Computed values

[HSE] monoclinic ZrO₂ [No. 14], In-on-Zr substitution, charge +1, spin 1, about C1 symmetry, nucleus: Zr with 7 O at 2.08 to 2.21 Å, 3.75 Å from the atom with the most spin (remark: a lower, rearranged state exists; the isotropic part is numerically unsure by about 3 MHz; the isotropic part lacks core polarization): zirconium-91 principal hyperfine coupling (smallest in magnitude) = 5.99 MHz, zirconium-91 principal hyperfine coupling (intermediate in magnitude) = 6.61 MHz, ⁹¹Zr hyperfine interaction tensor eigenvalue of greatest magnitude = 7.07 MHz